Computed values

| Crystal | Symmetry | Case | Theory | Remark | Result |
|---|---|---|---|---|---|
| Ni1 Ru4 Y5 | P4/mmm | (101) surface plane, 6.6 Å film | r²SCAN | - | density of states within about 0.2 eV of the Fermi level 0.871 states/eV per atom |
| Au2 In1 Sb1 | Pmmn | (100) surface plane, 6.6 Å film | r2SCAN+rVV10 | - | density of states within about 0.2 eV of the Fermi level 0.304 states/eV per atom |
| La1 Ru1 Sn1 | - | (001)-oriented film, about 10 Å thick (on the ordered crystal's own axes), with Y for the outermost La | SG4 | - | density of states within about 0.2 eV of the Fermi level 0.724 states/eV per atom |
| TlCuF3 | I4/mcm | - | r²SCAN | - | density of states within about 0.2 eV of the Fermi level 0.253 states/eV per atom |
| YAu2In | - | (11-20) film, about 9 Å thick (on the ordered crystal's own axes) | GGA-PBEsol | - | density of states within about 0.2 eV of the Fermi level 0.650 states/eV per atom |
| Cr1 Cu8 | I4/mmm | - | GGA-PBEsol | - | density of states within about 0.2 eV of the Fermi level 0.412 states/eV per atom; spin polarisation near the Fermi level 0.87 %; largest spin moment on one atom 3.172 μB |
| La1 O2 Sb1 Y1 | I4mm | (100) surface plane, 5.9 Å film | HSE | - | density of states within about 0.2 eV of the Fermi level 0.204 states/eV per atom |
| C1 Ge3 | - | (11-20)-oriented film, about 7 Å thick ({110} on the underlying cubic axes), with Si for the outermost Ge | r²SCAN | - | density of states within about 0.2 eV of the Fermi level 0.361 states/eV per atom |
| NiAu2Zn2 | C2/m | (001) surface, 5.3 Å film | DFT-LDA | - | density of states within about 0.2 eV of the Fermi level 0.381 states/eV per atom |
| Hf3 N1 Si1 | Cmcm | - | GGA-PBEsol | - | density of states within about 0.2 eV of the Fermi level 0.379 states/eV per atom; shear modulus (Hill average) 108.2 GPa; Young's modulus (Hill average) 272.2 GPa; Poisson's ratio (Hill average) 0.258; longitudinal speed of sound in a polycrystal 5.182 km/s; transverse speed of sound in a polycrystal 2.961 km/s |
| Ag1 Ca6 Ga5 | Cmmm | (010) surface plane, 23.0 Å film | DFT-LDA | - | density of states within about 0.2 eV of the Fermi level 0.607 states/eV per atom |
| Ag2 As1 Se3 | Imm2 | (010) surface plane, 6.0 Å film | HSE | doubtful | density of states within about 0.2 eV of the Fermi level 0.096 states/eV per atom |
| Al12 Ti1 | Im-3 | (001) surface plane, 3.8 Å film | GGA-PBEsol | - | density of states within about 0.2 eV of the Fermi level 0.782 states/eV per atom |
| Al3 Ge2 Mg3 Pt1 | P-62m | - | optB88-vdW | - | density of states within about 0.2 eV of the Fermi level 0.206 states/eV per atom |
| N1 O2 Zr5 | - | (110)-oriented film, about 10 Å thick (on the ordered crystal's own axes) | r²SCAN | - | density of states within about 0.2 eV of the Fermi level 0.613 states/eV per atom |
| Ag3 Al1 La1 | I4mm | - | OFR2 | - | density of states within about 0.2 eV of the Fermi level 0.774 states/eV per atom |
| Hf1 O1 Ti2 | - | (100)-oriented film, about 9 Å thick (on the ordered crystal's own axes), with Ge for the outermost Ti | HSEsol+SOC | - | density of states within about 0.2 eV of the Fermi level 0.438 states/eV per atom |
| HfAgZn | P-6m2 | (11-20) surface, 6.8 Å film | HSE | - | density of states within about 0.2 eV of the Fermi level 0.637 states/eV per atom |
| TiCo5 | Cmmm | (100) surface, 3.5 Å film | r²SCAN | doubtful | density of states within about 0.2 eV of the Fermi level 0.837 states/eV per atom; spin polarisation near the Fermi level -48.91 %; largest spin moment on one atom 1.888 μB |
| SrNi2P2 | I4/mmm | - | GGA-PBEsol | - | density of states within about 0.2 eV of the Fermi level 0.630 states/eV per atom |
| Ag1 Ir1 La2 | R-3m | (10-10) surface plane, 12.1 Å film | r²SCAN | - | density of states within about 0.2 eV of the Fermi level 0.717 states/eV per atom |
| Al4 Ge1 Pt1 | P4/mmm | (101) surface plane, 6.9 Å film | r²SCAN | - | density of states within about 0.2 eV of the Fermi level 0.204 states/eV per atom |
| Sc5SnBi4 | I4/m | (100) surface, 9.4 Å film | r2SCAN+D3(BJ)+SOC | - | density of states within about 0.2 eV of the Fermi level 0.435 states/eV per atom |
| ordered TiTa0.5Nb0.5C2 | P4mm | - | r2SCAN+SOC | - | density of states within about 0.2 eV of the Fermi level 0.248 states/eV per atom |